r2SCAN ΔSCF run on InGaZnO₄ (amorphous, quench rate = 270 K/ps), non-defective cell, melt-quench realization 6 (remark: such values missed their lab check; a learned potential made the glass) finished: change in the mean binding-energy difference O 1s less In 3d (relative to crystalline In2O3) = 0.21 eV, change in the mean binding-energy difference O 1s less Ga 2p (relative to crystalline β-Ga2O3) = -0.34 eV, change in the mean binding-energy difference O 1s less Zn 2p (relative to crystalline ZnO) = -0.32 eV
HSE06 ΔSCF on r2SCAN geometries run on non-crystalline In–Ga–Zn oxide with [In]:[Ga]:[Zn] = 2:2:1, non-defective cell, melt-quench realization 3 (remark: such values missed their lab check; a learned potential made the glass) finished: change in the mean binding-energy difference O 1s less In 3d (relative to crystalline In2O3) = 0.01 eV, change in the mean binding-energy difference O 1s less Ga 2p (relative to crystalline β-Ga2O3) = -0.42 eV, change in the mean binding-energy difference O 1s less Zn 2p (relative to crystalline ZnO) = -0.38 eV
LAK ΔSCF on r2SCAN geometries run on non-crystalline In–Ga–Zn oxide with [In]:[Ga]:[Zn] = 1:1:4, non-defective cell, melt-quench realization 3 (remark: such values missed their lab check; a learned potential made the glass) finished: change in the mean binding-energy difference O 1s less In 3d (relative to crystalline In2O3) = 0.16 eV, change in the mean binding-energy difference O 1s less Ga 2p (relative to crystalline β-Ga2O3) = -0.17 eV, change in the mean binding-energy difference O 1s less Zn 2p (relative to crystalline ZnO) = -0.13 eV
r2SCAN ΔSCF run on amorphous In-Zn oxide (In:Zn = 2:1), defect-free, quenched sample 1 (remark: such values missed their lab check; a learned potential made the glass) finished: change in the mean binding-energy difference O 1s less In 3d (relative to crystalline In2O3) = -0.14 eV, change in the mean binding-energy difference O 1s less Zn 2p (relative to crystalline ZnO) = -0.60 eV
HSE06 ΔSCF on r2SCAN geometries run on non-crystalline In–Ga–Zn oxide with [In]:[Ga]:[Zn] = 2:1:2, non-defective cell, melt-quench realization 3 (remark: such values missed their lab check; a learned potential made the glass) finished: change in the mean binding-energy difference O 1s less In 3d (relative to crystalline In2O3) = 0.04 eV, change in the mean binding-energy difference O 1s less Ga 2p (relative to crystalline β-Ga2O3) = -0.27 eV, change in the mean binding-energy difference O 1s less Zn 2p (relative to crystalline ZnO) = -0.31 eV
LAK ΔSCF on r2SCAN geometries run on non-crystalline In–Ga–Zn oxide with [In]:[Ga]:[Zn] = 5:1:3, non-defective cell, melt-quench realization 4 (remark: such values missed their lab check; a learned potential made the glass) finished: change in the mean binding-energy difference O 1s less In 3d (relative to crystalline In2O3) = 0.08 eV, change in the mean binding-energy difference O 1s less Ga 2p (relative to crystalline β-Ga2O3) = -0.42 eV, change in the mean binding-energy difference O 1s less Zn 2p (relative to crystalline ZnO) = -0.50 eV
HSE06 ΔSCF on r2SCAN geometries run on amorphous In-Ga-Zn oxide (In:Ga:Zn = 4:2:3), defect-free, quenched sample 4 (remark: such values missed their lab check; a learned potential made the glass) finished: change in the mean binding-energy difference O 1s less In 3d (relative to crystalline In2O3) = 0.07 eV, change in the mean binding-energy difference O 1s less Ga 2p (relative to crystalline β-Ga2O3) = -0.34 eV, change in the mean binding-energy difference O 1s less Zn 2p (relative to crystalline ZnO) = -0.33 eV
LAK ΔSCF on r2SCAN geometries run on non-crystalline In–Ga–Zn oxide with [In]:[Ga]:[Zn] = 10:1:1, non-defective cell, melt-quench realization 1 (remark: such values missed their lab check; a learned potential made the glass) finished: change in the mean binding-energy difference O 1s less In 3d (relative to crystalline In2O3) = -0.02 eV, change in the mean binding-energy difference O 1s less Ga 2p (relative to crystalline β-Ga2O3) = -0.47 eV, change in the mean binding-energy difference O 1s less Zn 2p (relative to crystalline ZnO) = -0.52 eV
r2SCAN ΔSCF run on a-InZnO (In:Zn = 5:1), non-defective cell, melt-quench realization 1 (remark: such values missed their lab check; a learned potential made the glass) finished: change in the mean binding-energy difference O 1s less In 3d (relative to crystalline In2O3) = -0.11 eV, change in the mean binding-energy difference O 1s less Zn 2p (relative to crystalline ZnO) = -0.64 eV
r2SCAN ΔSCF run on non-crystalline In–Ga–Zn oxide with [In]:[Ga]:[Zn] = 2:3:1, non-defective cell, melt-quench realization 1 (remark: such values missed their lab check; a learned potential made the glass) finished: change in the mean binding-energy difference O 1s less In 3d (relative to crystalline In2O3) = 0.29 eV, change in the mean binding-energy difference O 1s less Ga 2p (relative to crystalline β-Ga2O3) = -0.36 eV, change in the mean binding-energy difference O 1s less Zn 2p (relative to crystalline ZnO) = -0.10 eV
r2SCAN ΔSCF run on amorphous In-Ga oxide (In:Ga = 3:1), defect-free (remark: such values missed their lab check; a learned potential made the glass) finished: change in the mean binding-energy difference O 1s less In 3d (relative to crystalline In2O3, highest of 4 quenched samples) = 0.00 eV, scatter (1σ) of the change in the mean binding-energy difference O 1s less In 3d (over 4 quenched samples) = 0.04 eV